Computed values

compound; functional; remark; activation barrier from the separately adsorbed reactants [eV]
surface reaction CHCHCHCCH* + O* ⟶ CHCCHCHC* + OH* on the Cu(111) slab; optB88-vdW//rev-vdW-DF2; the same calculation in rev-vdW-DF2 missed its lab check; 1.04